Calculated properties

- bare amorphous InGaZnO4, O atom (bonded to C and Si, and to Ga of the surface) of intact adsorbed Si(OEt)4, coverage 0.86 per nm²: r²SCAN ΔSCF on r²SCAN+rVV10 geometries (remark: not checked against measurements; one small patch, and a learned potential made the glass; at best metastable, as a reacted form is lower) ΔBE(O 1s) vs. O bonded to C and Si in TEOS(g) 0.02 eV, initial-state part of the O 1s shift (relative to O bonded to C and Si in gaseous Si(OEt)4) 1.61 eV, final-state (screening) part of the O 1s shift (relative to O bonded to C and Si in gaseous Si(OEt)4) -1.59 eV